Calculations on ScTiIr intermetallic (P-62m) with r2SCAN meta-GGA yield a density of states within about 0.2 eV of the Fermi level of 1.124 states/eV per atom.
Calculations on the (100) surface of CaCuSn (P4/nmm) (6.7 Å film) with GGA-PBEsol (remark: doubtful) yield a density of states within about 0.2 eV of the Fermi level of 0.597 states/eV per atom.
Calculations on the (10-11) face of BaCa2Mg2Sn2 intermetallic (R-3m) (4.3 Å thick) with HSE06 hybrid DFT yield a density of states within about 0.2 eV of the Fermi level of 0.429 states/eV per atom.
With r²SCAN+rVV10, we obtain for the (100) face of LaFeSi2 (lanthanum iron silicide) (Cmcm) (10.3 Å thick) a density of states within about 0.2 eV of the Fermi level of 0.463 states/eV per atom, a spin polarisation near the Fermi level of -6.79 % and a largest spin moment on one atom of 2.630 μB.